Calculated properties

formula & space group & case & method & cleavage energy [J/m2] \\
\hline
FeNiSe4 & C2/m & sheet, 2 layers & rVV10 & 0.64 \\
WSTe & Pmma & sheet, 1 layer & PET-OMAD-S+D3(BJ) (machine-learned potential) & 0.93 \\